monoclinic As1 Ga4 P2 Sb1 (Pm, no. 6), neutral point defect Ga(P) (site 1 of 2), 32-atom cell, from the pure elements / GGA-PBEsol / defect formation energy 1.59 eV